First-principles data

(100) cubic InFe3 surface [Pm-3m] by r2SCAN -> E_surf 1.74 J m-2
monoclinic TiCuO3 [P21/c] by r2SCAN, with faces that a learned potential relaxed and DFT didn't -> nanoparticle formation energy ΔEf at a size of 5 nm, using slab models relaxed only with a machine-learned interatomic potential -2.116 eV atom⁻¹